Compound & Space group & Case & Functional & Remark & Result \\
\hline
Si2N2O & Cmc21 & - & PET-OMat-S (machine-learned potential) & without LO-TO splitting & ω$_{max}$(Γ) 1047 cm⁻¹ \\
ZrSi & Cmmm & same cell size and shape as TiSi & PBEsol & - & ⟨d$_{NN}$⟩ 2.616 Å; Zr-site bond length averaged over the 12 nearest neighbours 2.721 Å \\
ordered Sn$_{0.5}$Ge$_{2.5}$N$_4$ & Pm & - & PET-OMAD-S (machine-learned potential) & - & mean atomic volume 13 Å³/atom \\
Ta3Ir2Co6Al & Cm & at 6 GPa & PET-OMat-S (machine-learned potential) & - & mean atomic volume 13 Å³/atom \\